First-principles data

We ran r²SCAN with HSE06 band edges on Cl on O's site in Sc(TeO3)F (Pnna) (site 8e at 0.05 0.16 0.35) and found that its transition level above valence band (+1/0) is 2.77 eV, its transition level below conduction band (+1/0) is 1.82 eV, its transition level above valence band (0/-1) is 2.86 eV and its transition level below conduction band (0/-1) is 1.73 eV.